## hexagonal FrLuO2 (P63/mmc), neutral Fr vacancy, 32-atom cell
rMS-RPBEl results
remark: doubtful: the moment doesn't fit the electron count, so bands are partly filled on this k-mesh
net spin moment of the cell: 0.890 μB
largest spin moment on one atom: 0.055 μB

## Rh2O3(II)-type Al2O3, Se atom occupying an Al lattice site, 1 in 16
r2SCAN+rVV10 results
net spin moment of the cell: 1 μB
largest spin moment on one atom: 0.307 μB

## trigonal SrInGeH (P3m1), neutral Sr vacancy, 36-atom cell
r²SCAN results
remark: doubtful: the moment doesn't fit the electron count, so bands are partly filled on this k-mesh
net spin moment of the cell: 0.750 μB
largest spin moment on one atom: 0.087 μB

## tetragonal Al2SSe2 (I41md), Cl atom occupying a S lattice site, 1 in 6
TASK results
remark: doubtful
net spin moment of the cell: 1.011 μB

## hexagonal WMo3Se8 (P-6m2), Sb atom occupying a W lattice site, 1 in 4
rVV10 results
net spin moment of the cell: 0.999 μB
largest spin moment on one atom: 0.189 μB

## delafossite AgAlO2 (R-3m), As substituting for Ag, 1 in 7
GGA-PBEsol results
remark: doubtful
net spin moment of the cell: 0.478 μB

## orthorhombic Sc3InN4 (Cmmm), neutral Sc vacancy (site 2 of 3), 32-atom cell
r²SCAN results
remark: doubtful: the moment doesn't fit the electron count, so bands are partly filled on this k-mesh
net spin moment of the cell: 2.65 μB
largest spin moment on one atom: 0.345 μB

## orthorhombic BaCu2SnSe4 (Ama2), vanadium atom occupying a Sn lattice site, 1 in 4
vdW-DF2 results
net spin moment of the cell: 1.004 μB
largest spin moment on one atom: 1.144 μB